Within DFT (LDA), B₂NP (R3m) is found to have an E_form of -0.45 eV per atom.
Within SCAN, Ta₂VNbO₁₀ (Amm2) (remark: doubtful: it includes the strain energy of another functional's geometry) is found to have an E_form of -2.81 eV per atom.
A 2D sheet of In₄AlGaSe₆ was studied in PBE+D3 (remark: doubtful: it includes the strain energy of another functional's geometry), where its E_form equals -0.52 eV per atom.
Mg₂SiGeO₆ (Cm) was studied in MACE-MPA-0 (machine-learned potential), where its E_form equals -2.45 eV per atom.